Simulation summary

Task: estimate the LAK on r2SCAN geometries result for an In atom (neighbours O at 2.08, 2.09, 2.10, 2.11 and 2.23 Å; nearest metal Zn at 3.12 Å; 4.37 Å from the defect) at an O vacancy holding one H (charge 0; as H on metal; the missing O was bonded to 3 In and 1 Ga; nearest metals Ga at 1.9 Å, In at 2.6 Å, In at 2.6 Å, In at 3.2 Å and Ga at 3.2 Å) in InGaZnO4 in a low-density amorphous state at 5.53 g/cm³ (remark: a learned potential made the glass; this form is never the stable one in HSE06).
Answer: spin-up minus spin-down s-electron count in the atomic PAW sphere 0.001 electrons, p-projected spin density integrated over the atomic PAW sphere 0.001 electrons and d component of the site-projected spin magnetisation (PAW sphere) 0.001 electrons